Calculations on the (10-17) surface of C1 La2 (R-3m) with r2SCAN yield a WF of 2.38 eV.

With Boltzmann equation in r²SCAN+U, we obtain for NiMnO2F2 (P2/c) (remark: without scattering by spins) a ratio of maximum to minimum directional lattice thermal conductivity at 300 K from the Boltzmann transport equation with r2SCAN+U of 1.45, a lattice thermal conductivity along the least conductive direction at 300 K (BTE, r2SCAN+U) of 13.32 W/(m·K), an average lattice thermal conductivity at 300 K from the Boltzmann transport equation with r2SCAN+U of 15.50 W/(m·K) and an orientationally averaged lattice contribution to the thermal conductivity for a crystallite size of 20 nm at 300 K (DFT+U, r2SCAN functional) of 6.07 W/(m·K).

With r2SCAN, we obtain for the (10-12) surface of Hf2SnN MAX phase (P63/mmc) a WF of 3.86 eV.

With r2SCAN, we obtain for alpha-neodymium metaborate (remark: 4f levels left out) a calculated E<sub>g</sub> of 6.23 eV.

Calculations on AgMg2GaSe4 (I-42m) with derived from AMSET without the carriers' screening of phonons (r²SCAN's bands fitted to HSE06's, with spin-orbit coupling), and from the phonons' Boltzmann equation (r²SCAN) yield a peak n-type ZT at 600 K with the lattice thermal conductivity scaled from 300 K of 0.1882.

Calculations on Na8 O18 Si7 (R-3m) with r2SCAN yield a cell volume per atom of 11.1 Å^3/atom.

Calculations on O2 Sb1 Tb2 (I4/mmm) with r²SCAN, with independent particles yield a k (film, λ = 365 nm) of 0.58 and a thin-film refractive index (n) at λ = 365 nm of 2.83.

With r2SCAN, we obtain for holmium scandate (Pnma) an a-axis lattice thermal conductivity at 300 K (r2SCAN, phonon BTE) of 2.85 W/(m·K), a lattice thermal cond. κ<sub>latt</sub> ∥ b (T = 300 K, r2SCAN, Boltzmann eq.) of 2.94 W/(m·K), a κ<sub>ph</sub> ∥ c (300 K, BTE, r2SCAN) of 2.86 W/(m·K), a phonon MFP at 50% of cumulative κ<sub>L</sub> at 300 K from the Boltzmann transport equation with r2SCAN of 26.4 nm, a direction-averaged phonon thermal conductivity of the isotopically pure crystal at 300 K from the Boltzmann transport equation with r2SCAN of 2.89 W/(m·K) and a four-phonon contribution to the total scattering rate of heat-carrying phonons at 300 K (BTE, r2SCAN) of 16.3 %.